Computed values

DFT-r2SCAN predicts that Ni3VS4 (space group P-43m) has a bulk modulus divided by modulus of rigidity of 2.05, a longitudinal sound velocity vL of 4.63 km s⁻¹, a transverse sound velocity of 2.52 km s⁻¹, an average acoustic velocity of 2.81 km s⁻¹, a θD of 319 K and a minimal lattice thermal conductivity (k_min) of 0.78 W m-1 K-1.
DFT-r2SCAN predicts that Au4InSn12 (space group Im-3) has a ⟨q_Bader⟩(Au) of -1.01 e, a ⟨q_Bader⟩(In) of 0.39 e and a ⟨q_Bader⟩(Sn) of 0.30 e.
DFT-r2SCAN gives Rh2AuZn3 (space group P4/mmm) a free-carrier plasma energy without interband screening of 5.34 eV, an unscreened plasma energy (minimum over polarisation directions) of 4.78 eV, a plasmonic figure of merit −ε′/ε″ at 633 nm of 0.35, a solar absorptance of an opaque sample of 37 %, a visible light transmittance of a 10 nm film of 26 % and a hyperbolic spectral bandwidth Δ(ħω) of 0.00 eV.
DFT-HSE06 predicts that Mg3V2Si4O14 (space group C2/c) has a calculated smallest direct band-gap energy Eg,dir of 3.06 eV.